According to r2SCAN+rVV10, a neutral Sb atom on Si's site in H-covered Si(001)-2×1, strained by −1.5% in its plane (2.29 nm² cell) (remark: a state is metallic, and so sensitive to the k-mesh) has a Hirshfeld charge of the Sb atom (in the ninth atomic layer) of 0.15 e.